First-principles data

compound & system & theory & remark & result \\
\hline
ligand dissociation (Al(CH3CH(CH2)CH3)3Cl* → Al(CH3CH(CH2)CH3)2Cl* + CH3CH(CH2)CH3*) on the Al/Ru termination of RuAl(110) & - & RPBE//rev-vdW-DF2 & a lower path, on which other bonds change too, may exist & activation barrier from the adsorbed reactant 0.69 eV \\
reaction Hf(cyclo[CCHCHCHCH])(Cp)* → Hf(cyclo[CCHCHCHCH])* + (Cp)* on Hf/N-terminated HfN(100) & - & r2SCAN+rVV10//rev-vdW-DF2 & the same calculation in rev-vdW-DF2 missed its lab check; DFT didn't follow the whole path & activation barrier from the adsorbed reactant 1.22 eV \\
the reaction (CH3)3CNH2* → CH3C(CH2)(CH3)NH2* + H* on Ir(111) precovered with 3.1 acac per nm² & 1.61 nm² cell, acac: acetylacetonate & RPBE//rev-vdW-DF2 & the layer rearranges into a higher form than its reference, and a lower one may exist; the layer has a lower arrangement that the search missed; the search may have missed a lower arrangement of the layer; the reactant is unbound in this method, so this means little & activation barrier from the adsorbed reactant 0.76 eV \\
reaction Rh(C2H4)(Cp)* → Rh(C2H4)* + (Cp)* on Rh(100) & - & RPBE//rev-vdW-DF2 & a bond is so stretched that an adsorbate may be little more than its pieces; a pose with a barely broken bond is lower; the barrier may be far too high, as the path may not begin at the reactant's lowest pose & activation barrier from the adsorbed reactant 0.45 eV \\
Ru(cyclo-CH2CHCHCHCHCH)(CO)3* → Ru(CO)3* + cyclo-CH2CHCHCHCHCH* on Ru(10-11) & - & rev-vdW-DF2 & this method missed its lab check; an adsorbate's ring lies on the surface, and has nearly left its metal; the barrier may be too low, as DFT didn't follow the whole path; the barrier may be far too high, as the path may not begin at the reactant's lowest pose & activation barrier from the adsorbed reactant 0.52 eV \\
loss of one H atom from adsorbed CH2CHCH to the surface, forming CHCHCH* and H*, on Al-terminated NiAl(100) & - & RPBE//rev-vdW-DF2 & - & activation barrier from the adsorbed reactant 0.88 eV \\
*MoOF4 → *MoF4 + *O on Mo(110) predosed with zinc to 14.3 atoms nm⁻² & 1.12 nm² surface supercell & RPBE//rev-vdW-DF2 & DFT didn't follow the whole path & activation barrier from the adsorbed reactant 1.87 eV; energy of the transition state relative to the gas-phase reactant 1.57 eV \\
CH3C(CH3)NCCH2* → CH3CCH3* + CH2CN* step on the Ni/Si-terminated NiSi(010) slab (bulk axes ordered b < a < c) & - & r2SCAN+rVV10//rev-vdW-DF2 & the same calculation in rev-vdW-DF2 missed its lab check & activation barrier from the adsorbed reactant 1.30 eV \\
reaction Ti(CH2)(CH3)Cp2* → Ti(CH3)Cp2* + CH2* on Si/Ti-terminated C54-TiSi2(131) (axes a < b < c) & - & optB88-vdW//rev-vdW-DF2 & the same calculation in rev-vdW-DF2 missed its lab check; an adsorbate's ring lies on the surface, and has nearly left its metal; a lower path, on which other bonds change too, may exist & activation barrier from the adsorbed reactant 1.02 eV \\
AlH(CH3)2(ads) → AlH(CH3)(ads) + CH3(ads) on the Al-terminated (110) surface of Al3Ti at a N(CH3)2 precoverage of 3.6 nm⁻² & 1.4 nm² surface supercell & rev-vdW-DF2 & this method missed its lab check on clean surfaces' barriers; the layer rearranges into a higher form than its reference, and a lower one may exist; an adsorbed state may be short-lived; it may split as it lands; the saddle has no imaginary mode on a rigid slab & activation barrier from the adsorbed reactant 0.06 eV \\
bond scission in MoBr3* yielding MoBr2* + Br* on hexagonal MoSi2(10-11) terminated by Si atoms & - & rev-vdW-DF2 & this method missed its lab check; the surface itself rearranges & activation barrier from the adsorbed reactant 0.39 eV \\
reaction Co(tmeda)Cl2* → CoCl2* + tmeda* on Co/Si-terminated CoSi(100) precovered with 20.5 Co per nm² & 1.56 nm² cell, tmeda: tetramethylethylenediamine & rev-vdW-DF2 & this method missed its lab check on clean surfaces' barriers; an adsorbed state may be short-lived; it may split as it lands; only an estimate, as no saddle converged & activation barrier from the adsorbed reactant 0.18 eV \\